Calculated properties

| Compound | Symmetry | Case | Theory | Remark | Result |
|---|---|---|---|---|---|
| the reaction CoH(PF3)4* → Co(PF3)4* + H* on Si-terminated CoSi2(111) precovered with 8.1 H per nm² | - | 1.49 nm² cell | RPBE//rev-vdW-DF2 | the layer has a lower arrangement that the search missed | energy of the transition state relative to the gas-phase reactant 0.76 eV; energy of the transition state less that on the clean surface, both relative to the gas -0.84 eV |
| amorphous indium gallium zinc oxide with an atomic ratio of In:Ga:Zn = 1:3:2 | - | Zn atom (bonded to 4 O; to 3 O without the defect; 3.50 Å from the defect) at an O vacancy with one H 2.2 Å away (charge -1; as H on metal; the missing O was bonded to 3 Ga; the metals nearest to the vacant site are Ga at 1.6 Å, Ga at 1.6 Å, Ga at 2.5 Å, Ga at 3.2 Å and Ga at 3.3 Å) | HSE06 on r2SCAN geometries | such values missed their lab check; a learned potential made the glass; metals trap two of the electrons, and in HSE06 such forms are almost never as stable as charge +1 | quadrupole coupling C_Q of ⁶⁷Zn 28.6 MHz |
| amorphous SiO2 surface with 4.1 OH groups per nm² | - | band of the antisymmetric Mo-Cl stretch of Cl bonded to Mo (one mode per cell) at the reacting site before the step O-H* + (O)2MoCl3* → (O)3MoCl2* + HCl (earlier: MoCl5 binds at O-H and loses Cl as HCl, then the grafted group loses Cl as HCl to another O-H), lateral cell size 1.5 nm² | PBEsol | not checked against measurements; one small patch, and a learned potential made the glass; less sure, as it couples to atoms that were held | infrared intensity (per cell, field normal to the surface) 0.1 km/mol |
| amorphous indium gallium zinc oxide with an atomic ratio of In:Ga:Zn = 2:3:1 | - | In atom (bonded to 6 O; 3.57 Å from the defect) at an O vacancy (charge +2; the missing O was bonded to 1 In and 2 Ga; nearest metals Ga at 1.9 Å, In at 2.0 Å, Ga at 2.2 Å, In at 2.9 Å and Ga at 3.6 Å) | r2SCAN | such values missed their lab check, which had only other elements; a learned potential made the glass; includes a lasting rearrangement of the glass | quadrupole coupling C_Q of ¹¹⁵In 44 MHz; field-gradient asymmetry η 0.58 |
| reaction Zr(MeCp)* → Zr(cyclo[C(CH2)CHCHCHCH])* + H* on Al-terminated D023-ZrAl3(110) | - | - | RPBE//rev-vdW-DF2 | the barrier may be too low, as DFT didn't follow the whole path | activation barrier from the adsorbed reactant 1.11 eV |
| W(110) with one threefold-site O atom per two top-layer W atoms (2×1 periodicity) | - | Cl atom (in ClMoO2; bonded to Mo) of the adsorbed product of the step MoO2Cl2 → MoO2Cl* + Cl*, adsorbed at a surface density of 0.88 × 10¹⁴ per cm² | PBEsol ΔSCF on r2SCAN+rVV10 geometries | not checked against measurements; the product may have lower forms | core-level Cl 2p3/2 binding-energy shift (relative to Cl bonded to Mo in gaseous MoO2Cl2, after adding the adsorbate-free surface's work function) -3.18 eV |
| Ti3SiC2 (titanium silicon carbide) | P63/mmc | antimony replacing silicon | r2SCAN | - | Bader charge of Sb -0.95 e; magnetic moment of Sb 0 μB; relaxation volume 7.3 Å³; shortest Sb-Ti distance 2.75 Å; shortest Sb-Si distance 3.18 Å |
| monoclinic gallium oxide | - | iron replacing gallium, Ga octahedral site, q=+1, 2 unpaired spins | HSE06 | - | distance from Fe to O (the nearest O) 1.85 Å; stretching force constant between Fe and O (the nearest O) 7.4 eV/Å²; distance from Fe to O (the 2nd to 3rd nearest O) 1.88 Å; stretching force constant between Fe and O (the 2nd to 3rd nearest O) 7.6 eV/Å²; distance from Fe to O (the 4th nearest O) 1.89 Å; stretching force constant between Fe and O (the 4th nearest O) 6.1 eV/Å² |
| Si(111):F with one F per top Si | - | etch step (*Si)SiF3 + Br(g) → *Si• + SiBrF3(g) (Br• breaking the last Si-Si back bond; once the site has reacted with 2 F2), lateral cell area of 1.15 nm² | RPBE//r2SCAN+rVV10 | not checked against measurements; an adsorbed atom starts beneath the surface | desorption energy of the gaseous product -0.30 eV |
| tetragonal strontium titanate | I4/mcm | vacancy–magnesium defect pair (V_O–Mg_Ti), charge +1, spin 1/2, on the O site with 4 Sr and 2 Ti at a mean 2.49 Å, about C1 symmetry, nucleus: Mg with 5 O at 1.94 to 2.01 Å, part of the defect, 4.21 Å from the atom with the most spin | HSE06 | this charge is never the stable one; some of the distortion may be the host's own; the isotropic part lacks core polarization | principal ²⁵Mg hyperfine value (smallest in size) 0.03 MHz; principal ²⁵Mg hyperfine value (middle in size) 0.04 MHz; principal ²⁵Mg hyperfine value (largest in size) -0.11 MHz |
| bare Ni(111) | - | ordered monolayer of the carboxylic acid C7HF5O2 (R-COOH → RCOO* + ½ H2, R = pentafluorophenyl), 3.85 molecules per nm², 2 per cell | r2SCAN+rVV10 on rev-vdW-DF2 geometries | this kind of calculation missed its lab check; such changes were mostly too negative | change in work function on coating 0.14 eV |
| bare, unpassivated (100) TiN | - | Br atom (bonded to Ti of the surface) of reacted SiBr4 (split into Br3Si (on Ti) and Br (on Ti)), adsorbed at a surface density of 0.86 × 10¹⁴ per cm² | RPBE ΔSCF on r2SCAN+rVV10 geometries | its lab check passed, but had no case like this; other products may be lower | core-level Br 3d5/2 binding energy (from the Fermi level, calibrated to one measured line) 68.35 eV |